Calculated properties

Q: What does r2SCAN meta-GGA give for the (100) surface of D022 TaNi3 (space group I4/mmm) (7.2 Å film)?
A: The mean distance to the nearest neighbour is 2.479 Å, the distance between the film's outermost nuclei is 5.409 Å and the shortest distance between two atoms is 2.462 Å.

Task: estimate the HSE06 hybrid DFT result for a Te atom occupying a Br lattice site in a sheet of CaOBr (1 out of 8) (remark: doubtful).
Answer: ionization potential 6.64 eV

Task: estimate the GAM result for a (100) slab of RuB (space group No. 71) (8.7-Å-thick slab).
Answer: density of states within about 0.2 eV of the Fermi level 0.493 states/eV per atom

Task: estimate the SCAN+rVV10 result for the neutral H vacancy in CsHSe (space group No. 160) (supercell size: 36 atoms, reference: pure elements) (remark: doubtful: it includes the strain energy of another functional's geometry).
Answer: formation energy 1.22 eV

Task: estimate the AM05 result for a (010) slab of Sr2GeO4 (space group No. 11) (14.6-Å-thick slab) (remark: doubtful: it includes the strain energy of another functional's geometry).
Answer: surface energy 0.59 J/m2

Task: estimate the HSE06 hybrid DFT result for a neutral Ca-on-Mg antisite in CaMgZn2Al2 (space group P-3m1) (36-atom cell, from the pure elements) (remark: doubtful: it includes the strain energy of another functional's geometry).
Answer: formation energy -0.02 eV

Q: What does rMS-RPBEl give for a Zr atom occupying a vanadium lattice site in V2Cr3 (space group No. 139) (1 out of 10)?
A: The density of states within about 0.4 eV of the Fermi level is 0.860 states/eV per atom.

Task: estimate the r2SCAN meta-GGA result for Cd2SeTe (space group Pmn21).
Answer: volume 31.9 Å³/atom